First-principles data

## half-Heusler AuCaBi
HSE results
D(E) averaged from about 0.4 eV below to about 0.4 eV above E_F: 0.080 states/eV per atom

## HfTi3C4 [Cmmm, #65], in the unit cell of NbTi3C4
r²SCAN results
average nearest-neighbor distance: 2.165 Å
average nearest-neighbor distance at the 6-coordinate Hf site: 2.224 Å